DFT results

[PET-OMat-S (machine-learned potential)] tetragonal MnFe₃Ni in I4mm, (110) surface, 7.9 Å film: surface energy = 2.24 J/m2
[MACE-MPA-0 (machine-learned potential)] tetragonal KNaGdTaO₅ in P4/nmm, (100) surface, 8.5 Å film: surface energy = 0.71 J/m2
[HISS] monoclinic Y₄AlCl₅ in C2/m, (010) surface, 7.5 Å film: computed E_g^dir = 0.389 eV
[DFT-HSE06] tetragonal Sc₄TiIn₅ in P4/mmm, (110) surface, 4.4 Å film: density of states N(E) averaged over approximately E_F ± 0.2 eV = 0.243 states/eV per atom, spin polarisation in the vicinity of the Fermi level = 26.41 %, largest single-site spin moment (m_max) = 1.210 Bohr magnetons
[DFT-PBEsol] orthorhombic Co₃PdNi in Cmcm, (001) surface, 4.0 Å film: work function φ = 5.07 eV
[DFT-r2SCAN] rhombohedral LaZrN₂ in R3̄m, point defect C_N, 1 in 14: substitution energy = 2.51 eV
[DFT (LDA)] trigonal ordered Sn₀.₂₅Si₀.₂₅Ge₀.₅ in P3m1, point defect Bi_Ge (site 2 of 8), 1 in 24 (remark: doubtful: it includes the strain energy of another functional's geometry): substitution energy = 1.14 eV
[PBEsol0] kesterite-type Cu₂ZnSnS₄, point defect Se_Zn, 1 in 4 (remark: doubtful: the cell isn't fully relaxed): computed largest eigenvalue gap in the neighborhood of the Fermi level = 2.079 eV, computed energy of the lowest unoccupied state relative to the highest occupied state = 2.079 eV
[HISS] tetragonal AgCu₂Al₂ in P4/mbm, neutral point defect Al_Ag, 40-atom cell: density of states N(E) averaged over approximately E_F ± 0.4 eV = 0.219 states/eV per atom
[AM05] orthorhombic ZrTiWSi₂ in Cmmm: density of states N(E) averaged over approximately E_F ± 0.4 eV = 0.427 states/eV per atom
[DFT-PBEsol] monoclinic ordered In₀.₄Al₀.₆P in C2, (100) surface, 8.9 Å film: mean NN distance = 2.414 Å, slab thickness between the outermost nuclei = 7.851 Å, smallest interatomic separation = 2.278 Å
[DFT-HSE06] trigonal ordered In₀.₇₅Al₀.₂₅Sb in P3m1, (112̄0) surface, 9.1 Å film: surface energy = 0.37 J/m2
[DFT-PBEsol] cubic Y₆In₂N in Fm3̄m, point defect Tl_In, 1 in 8 (remark: doubtful): density of states N(E) averaged over approximately E_F ± 0.4 eV = 0.708 states/eV per atom
[r2SCAN+D4] rhombohedral Mg₂TeCl₂ in R3̄m, point defect Bi_Te, 1 in 7: substitution energy = 2.42 eV
[SCAN] rhombohedral Mg₂Pd₃Sn₂ in R3m, point defect Li_Pd (site 2 of 3), 1 in 12: density of states N(E) averaged over approximately E_F ± 0.4 eV = 0.364 states/eV per atom
[BEEF-vdW] Ru2O5 in C2/m, (100) surface, 7.7 Å film: surface energy = 0.67 J/m2